Computed values

α-cristobalite SiO2(101) with 4.9 F per nm², etch step (*O)SiF3 + H2O(g) → *OH + SiF3(OH)(g) (H2O breaking the last Si-O back bond; once the site has reacted with 2 HF), 1.63 nm² cell by r2SCAN+rVV10 -> slab HOMO energy vs. vacuum after reaction, with any gas-phase product removed -8.83 eV, E_LUMO − E_vac of the slab (after the step, any gaseous product desorbed) -2.01 eV, outward surface dipole change per cell from before to after the step, with any gas-phase product removed 0.28 e Å
surface-hydroxylated m-HfO2(001) having 7.6 bridging hydroxyls (OH) per nm² and then taking up 0.9 HF/nm², 1.05 nm² cell by HSE06//r2SCAN+rVV10 -> valence band edge of the slab, referenced to the vacuum level -7.41 eV, CBM of the slab vs. vacuum -1.62 eV
NiF2(110), 1.20 nm² cell by HSE06-D3(BJ)//r2SCAN+rVV10 -> valence band edge of the slab, referenced to the vacuum level -8.61 eV, CBM of the slab vs. vacuum -4.30 eV
clean AlN(11-20), neutral Si atom on Al's site, 1.07 nm² cell by r2SCAN+rVV10 (remark: its k-points omit Γ, so the gap may be too wide; the reference has a trapped carrier, so it depends on that one's depth) -> highest occupied level of the slab (with Si in the third atomic layer, relative to vacuum) -3.43 eV, lowest unoccupied level of the slab (with Si in the third atomic layer, relative to vacuum) -2.42 eV, highest occupied level of the slab (with Si in the fifth atomic layer, relative to vacuum) -3.27 eV, lowest unoccupied level of the slab (with Si in the fifth atomic layer, relative to vacuum) -2.50 eV
Si(111), with one H on each top Si atom, etch step (*Si)3Si• + SF4(g) → (*Si)3SiF + SF3(g) (the dangling bond taking F from SF4), 1.15 nm² cell by r2SCAN+rVV10 (remark: a structure isn't fully relaxed; its k-points omit Γ, so the gap may be too wide) -> slab HOMO energy vs. vacuum after reaction, with any gas-phase product removed -5.25 eV, E_LUMO − E_vac of the slab (after the step, any gaseous product desorbed) -3.83 eV
bare 2×1-reconstructed diamond(100), dimers symmetric, following fluorine adsorption to 15.8 × 10¹⁴ cm⁻², 1.01 nm² cell by r2SCAN+rVV10 (remark: r2SCAN+rVV10's magnetism here may be an artefact; this method missed its lab check on level shifts) -> valence band edge of the slab, referenced to the vacuum level -8.27 eV, CBM of the slab vs. vacuum -4.60 eV
pristine MgO(100), etch step HF(g) → F (on 1 Mg) + H (on 1 O) (HF splitting its H-F bond, starting over Mg and O), 1.41 nm² cell by r2SCAN+rVV10 -> E_HOMO − E_vac of the slab before reaction -5.47 eV, slab LUMO energy vs. vacuum before the reaction step -1.40 eV, outward supercell dipole with surface-bound products minus that of the starting surface -0.40 e Å
hydroxylated rutile SnO2(110), with 4.7 terminal OH and 4.7 bridging OH per nm², full inhibitor layer of (dimethylamino)trimethylsilane (bound by SiMe3(NMe2) + H* → SiC3H9* + C2H7N), 1.29 nm² cell, 2.3 molecules per nm² by r2SCAN+rVV10 (remark: this layer may not form) -> energy of the highest occupied electronic state of the slab with respect to the vacuum level -6.74 eV, LUMO energy of the slab relative to the vacuum level -5.02 eV
a-InGaZnO4 slab with a surface OH concentration of 6.9 per nm², reaction O-H* + BCl3 → O-BCl2* + HCl (first ligand exchange), 1.16 nm² cell by r2SCAN+rVV10 (remark: one patch of a glass that a learned potential made) -> E_HOMO − E_vac of the slab before the reaction step -5.86 eV, energy of the slab's lowest unoccupied state relative to the vacuum level before reaction -3.99 eV
hydroxylated anatase TiO2(001), with 4.7 terminal OH per nm², after adsorbing 3.1 HF per nm², 1.28 nm² cell by r2SCAN+rVV10 -> valence band edge of the slab, referenced to the vacuum level -7.68 eV, CBM of the slab vs. vacuum -5.02 eV
β-phase PbF2(111), 1.35 nm² cell by HSE06-D3(BJ)//r2SCAN+rVV10 -> valence band edge of the slab, referenced to the vacuum level -7.22 eV, CBM of the slab vs. vacuum -1.59 eV
O/Ge(100), coverage 0.8 O nm⁻², adsorbed on the clean p(2×2) buckled-dimer reconstruction, 1.28 nm² cell by HSE06//r2SCAN+rVV10 (remark: a rebuilt layer, which a real surface needn't reach; r2SCAN+rVV10 missed its lab check on level shifts) -> valence band edge of the slab, referenced to the vacuum level -5.12 eV, CBM of the slab vs. vacuum -4.29 eV
monolayer MoS2, after adsorbing 1.4 H per nm², 1.40 nm² cell by HSE06//r2SCAN+rVV10 -> valence band edge of the slab, referenced to the vacuum level -5.07 eV, CBM of the slab vs. vacuum -3.91 eV
initially bare wurtzite ZnO(10-10) with 4.5 O per 100 Å² replaced by S, 1.34 nm² cell by HSE06//r2SCAN+rVV10 -> valence band edge of the slab, referenced to the vacuum level -6.19 eV, CBM of the slab vs. vacuum -4.82 eV
hydroxylated monoclinic ZrO2(-111) with 4.5 bridging OH nm⁻², full inhibitor layer of bis(dimethylamino)dimethylsilane (bound by SiMe2(NMe2)2 + H* → SiC4H12N* + C2H7N), 1.33 nm² cell, 2.3 molecules per nm² by r2SCAN+rVV10 -> energy of the highest occupied electronic state of the slab with respect to the vacuum level -5.80 eV, LUMO energy of the slab relative to the vacuum level -1.52 eV
clean AlN(0001)-2×2 with Al adatoms, reaction H2O(g) → OH* + H* (dissociative adsorption; OH goes to the Al rest atom and H to the Al adatom) at an adatom and the nearest rest atom (bare Al and bare Al), 1.00 nm² cell by r2SCAN+rVV10 (remark: its k-points omit Γ, so the gap may be too wide) -> E_HOMO − E_vac of the slab before the reaction step -4.51 eV, energy of the slab's lowest unoccupied state relative to the vacuum level before reaction -3.00 eV